DFT (PBE) predicts that tetragonal ordered Cd0.5Hg0.5O (space group P4/mmm) ((001) plane strained biaxially by +3%) has a (001) out-of-plane strain of -3.603 %. PET-OMAD-S+D3(BJ) (machine-learned potential) gives tetragonal Cd2RbAsSe (space group I-4m2) a wavenumber of the lowest-lying optical phonon at the Brillouin zone centre (negative if imaginary) of -30.82 cm-1.